Simulation summary

## amorphous In-Ga-O with In:Ga = 1:2, Ga atom (bonded to 5 O; 3.79 Å from the defect) at an O vacancy holding two H (charge 0; as two H on metals; the missing O was bonded to 4 Ga; nearest metals Ga at 1.6 Å, Ga at 2.1 Å, Ga at 2.3 Å, Ga at 2.3 Å and Ga at 3.2 Å)
r2SCAN meta-GGA results
remark: not checked against measurements; a learned potential made the glass; with the core hole its sign may differ
ΔEB(Ga 1s, initial state) with respect to the pristine-film Ga average: -0.07 eV
initial-state ΔBE(Ga 1s) vs. the same atom without the defect: -0.05 eV

## a-InGaZnO4 model prepared by cooling at 270 K/ps, Ga atom (bonded to 4 O; 3.83 Å from the defect) at an O vacancy holding two H (charge 0; as two H on metals; the missing O was bonded to 2 In and 1 Ga; nearest metals Ga at 1.8 Å, In at 2.3 Å, Zn at 2.8 Å, In at 2.9 Å and Zn at 3.5 Å)
r2SCAN meta-GGA results
remark: not checked against measurements; a learned potential made the glass; includes a lasting rearrangement of the glass; with the core hole its sign may differ
ΔEB(Ga 1s, initial state) with respect to the pristine-film Ga average: -0.13 eV
initial-state ΔBE(Ga 1s) vs. the same atom without the defect: -0.12 eV

## amorphous multicomponent oxide with In, Ga and Zn cations in a mole ratio of 1:3:2, Ga atom (bonded to 4 O; 3.89 Å from the defect) at interstitial H (charge -1; as a hydroxyl; nearest metals Zn at 2.5 Å, In at 2.7 Å, Ga at 2.8 Å, In at 2.8 Å and In at 3.0 Å)
r2SCAN meta-GGA results
remark: not checked against measurements; a learned potential made the glass; metals trap two of the electrons, and in HSE06 such forms are almost never as stable as charge +1; includes a lasting rearrangement of the glass; without the cell's charged background, about 0.2 eV higher per unit of positive charge; with the core hole its sign may differ
ΔEB(Ga 1s, initial state) with respect to the pristine-film Ga average: 0.18 eV
initial-state ΔBE(Ga 1s) vs. the same atom without the defect: -0.12 eV

## amorphous multicomponent oxide with In, Ga and Zn cations in a mole ratio of 2:2:1, Ga atom (neighbours O at 1.88, 1.91, 1.97 and 2.00 Å; H at 1.75 Å; nearest metal Zn at 2.71 Å; 1.75 Å from the defect) at interstitial H (charge -1; as H on metal; nearest metals Ga at 1.8 Å, Zn at 1.9 Å, In at 2.0 Å, Ga at 3.3 Å and Zn at 3.7 Å)
r2SCAN meta-GGA results
remark: not checked against measurements; a learned potential made the glass; usually not the lowest form at this charge; without the cell's charged background, about 0.2 eV higher per unit of positive charge; with the core hole its sign may differ
ΔEB(Ga 1s, initial state) with respect to the pristine-film Ga average: 0.45 eV
initial-state ΔBE(Ga 1s) vs. the same atom without the defect: 0.22 eV